{"compound": "tetragonal Ti3Cu2Al", "space_group": "P4/mmm", "system": "neutral H in an interstitial position, supercell size: 24 atoms, reference: pure elements", "method": "TM", "remark": "doubtful: it includes the strain energy of another functional's geometry", "formation energy E_f [eV]": -0.35}
{"compound": "Mo4S7Te", "space_group": "P3m1", "system": "neutral Mo vacancy (site 3 of 4), 36-atom cell, from the pure elements", "method": "DFT-r2SCAN", "remark": "doubtful: it includes the strain energy of another functional's geometry", "formation energy E_f [eV]": 6.35}
{"compound": "monoclinic MgCd2Zn3S6", "space_group": "Cm", "system": "neutral F in an interstitial position, supercell size: 36 atoms, reference: pure elements", "method": "DFT-PBEsol", "formation energy E_f [eV]": -2.04}
{"compound": "orthorhombic SrGa4O7", "space_group": "Pmn2_1", "system": "neutral Ga vacancy (site 1 of 2), supercell size: 48 atoms, reference: pure elements", "method": "DFT-HSE06", "formation energy E_f [eV]": 8.81}
{"compound": "hexagonal CsLaTe2", "space_group": "P6_3/mmc", "system": "neutral native Te interstitial, supercell size: 32 atoms, reference: pure elements", "method": "r2SCAN+D4", "formation energy E_f [eV]": 1.16}
{"compound": "rhombohedral Ti4NbCN4", "space_group": "R-3m", "system": "neutral Ti vacancy (next to 6 N), supercell size: 40 atoms, reference: pure elements", "method": "DFT-PBEsol", "formation energy E_f [eV]": 3.78}
{"compound": "monoclinic MgTa3Fe8", "space_group": "Cm", "system": "neutral Fe vacancy (site 2 of 4), supercell size: 36 atoms, reference: pure elements", "method": "N12", "remark": "doubtful: it includes the strain energy of another functional's geometry", "formation energy E_f [eV]": 2.59}
{"compound": "monoclinic NbVCo2Ge2", "space_group": "Pm", "system": "neutral Nb on the vanadium site (site 2 of 4), supercell size: 48 atoms, reference: pure elements", "method": "DFT-HSE06", "formation energy E_f [eV]": -0.47}
{"compound": "monoclinic In5Ga3Se8", "space_group": "Pm", "system": "neutral Ga vacancy (site 1 of 3), supercell size: 32 atoms, reference: pure elements", "method": "SevenNet-0+D3(BJ) (machine-learned potential)", "formation energy E_f [eV]": 1.53}
{"compound": "tetragonal In4NPAs2", "space_group": "P-42m", "system": "neutral As vacancy, supercell size: 32 atoms, reference: pure elements", "method": "r2SCAN+D3(BJ)-ATM", "formation energy E_f [eV]": 1.76}
{"compound": "orthorhombic HfZr3Co4", "space_group": "Pmmm", "system": "neutral Hf vacancy, supercell size: 32 atoms, reference: pure elements", "method": "DFT-PBEsol", "formation energy E_f [eV]": 1.46}
{"compound": "tetragonal YScZn6", "space_group": "P4/mmm", "system": "neutral Y on the Sc site, supercell size: 32 atoms, reference: pure elements", "method": "optPBE-vdW", "remark": "doubtful: it includes the strain energy of another functional's geometry", "formation energy E_f [eV]": 0.11}
{"compound": "Ge3Sb2Se2Te4", "space_group": "Cm", "system": "neutral Se-on-Sb antisite (site 2 of 2), 33-atom cell, from the pure elements", "method": "DFT-HSE06", "remark": "doubtful: it includes the strain energy of another functional's geometry", "formation energy E_f [eV]": 1.02}
{"compound": "rhombohedral Ca4MgSe5", "space_group": "R-3m", "system": "neutral Se vacancy (site 2 of 3), supercell size: 40 atoms, reference: pure elements", "method": "PET-OMAD-S (machine-learned potential)", "formation energy E_f [eV]": 4.47}
{"compound": "YRu2Zn2C", "space_group": "P4/mmm", "system": "neutral Y vacancy, 24-atom cell, from the pure elements", "method": "DFT-r2SCAN", "formation energy E_f [eV]": 4.43}
{"compound": "hexagonal TiAl3", "space_group": "P6_3/mmc", "system": "neutral He in an interstitial position, aluminum-rich, 48 atoms/cell", "method": "DFT-HSE06", "remark": "doubtful: it includes the strain energy of another functional's geometry", "formation energy E_f [eV]": 3.43}
{"compound": "trigonal Sr3Ag2Zn2P4", "space_group": "P-3m1", "system": "neutral Ag vacancy, supercell size: 33 atoms, reference: pure elements", "method": "DFT-HSE06", "remark": "doubtful: it includes the strain energy of another functional's geometry", "formation energy E_f [eV]": 0.47}
{"compound": "rhombohedral Y8CSe3S4", "space_group": "R-3m", "system": "neutral C on the S site (site 2 of 2), supercell size: 32 atoms, reference: pure elements", "method": "DFT-r2SCAN", "formation energy E_f [eV]": 2.55}
{"compound": "rhombohedral CuCo3Ni2S8", "space_group": "R3m", "system": "neutral Cu on the Ni site (6-fold site), supercell size: 28 atoms, reference: pure elements", "method": "DFT-HSE06", "remark": "doubtful: it includes the strain energy of another functional's geometry", "formation energy E_f [eV]": 1.72}
{"compound": "triclinic Sr2CaIn2As4", "space_group": "P-1", "system": "neutral In on the As site (next to 1 Ca, 3 In and 3 Sr), supercell size: 36 atoms, reference: pure elements", "method": "DFT-r2SCAN", "formation energy E_f [eV]": 2.07}
{"compound": "tetragonal Mn4RhCo3", "space_group": "I4/mmm", "system": "neutral Co vacancy (site 1 of 2), supercell size: 32 atoms, reference: pure elements", "method": "PET-OMat-S (machine-learned potential)", "formation energy E_f [eV]": 1.60}
{"compound": "tetragonal NbAuAl", "space_group": "I4mm", "system": "neutral Al vacancy, supercell size: 27 atoms, reference: pure elements", "method": "TM", "remark": "doubtful: it includes the strain energy of another functional's geometry", "formation energy E_f [eV]": 2.03}
{"compound": "monoclinic Pb4S2SeTe", "space_group": "Pm", "system": "neutral S on the Se site, supercell size: 32 atoms, reference: pure elements", "method": "optB88-vdW", "formation energy E_f [eV]": -0.20}
{"compound": "trigonal Sc3Ir3Ge2Si", "space_group": "P31m", "system": "neutral Ir vacancy, supercell size: 27 atoms, reference: pure elements", "method": "rev-vdW-DF2", "remark": "doubtful: it includes the strain energy of another functional's geometry", "formation energy E_f [eV]": 2.61}